Computed values

Within DFT (r2SCAN), a (301)-oriented surface of CoIr8 [I4/mmm, tetragonal] is found to have an adsorption energy of H by r2SCAN of -0.57 eV, an adsorption energy of S by r2SCAN of -2.51 eV and an adsorption energy of H less that of S by r2SCAN of 1.94 eV.
A (112)-oriented surface of YFe2GaC [Cmcm, orthorhombic] was studied in DFT (r2SCAN), where its adsorption energy of H by r2SCAN equals -1.022 eV, its adsorption energy of CO by r2SCAN equals -2.35 eV and its adsorption energy of H less that of CO by r2SCAN equals 1.33 eV.
The (111) surface of Pd [Fm-3m] was studied in DFT (r2SCAN), where its adsorption energy of H by r2SCAN equals -0.61 eV.
The (011) surface of HoMnAl [Imma] was studied in DFT (r2SCAN), where its adsorption energy of H by r2SCAN equals -0.74 eV, its adsorption energy of S by r2SCAN equals -3.35 eV and its adsorption energy of H less that of S by r2SCAN equals 2.61 eV.
Within DFT (r2SCAN), a (001)-oriented surface of Fe2Al3 [I4/mmm, tetragonal] is found to have an adsorption energy of H by r2SCAN of -0.23 eV, an adsorption energy of CH3 by r2SCAN of 0.17 eV and an adsorption energy of H less that of CH3 by r2SCAN of -0.40 eV.
YTa2N4 [Pnma, orthorhombic] (slab: large) was studied in DFT (r2SCAN) (remark: −0.45 eV on another face), where its adsorption energy of H by r2SCAN equals -1.32 eV.
Within DFT (r2SCAN), a (110)-oriented surface of Ta3W13 [Pm-3m, cubic] (slab: large) is found to have an adsorption energy of H by r2SCAN of -0.96 eV, an adsorption energy of Cl by r2SCAN of -2.14 eV and an adsorption energy of H less that of Cl by r2SCAN of 1.18 eV.
TiW3 [Immm, orthorhombic] was studied in DFT (r2SCAN), where its adsorption energy of H by r2SCAN equals -1.18 eV, its adsorption energy of S by r2SCAN equals -3.56 eV and its adsorption energy of H less that of S by r2SCAN equals 2.38 eV.